First-principles data

DFT-PBEsol gives MnPtNiGa (space group F-43m) a volume of 13 Å^3/atom.
TASK gives V3Co (space group Pm-3n) (-2% uniaxial strain along [001]) a density of states within about 0.2 eV of the Fermi energy of 0.599 states/eV per atom.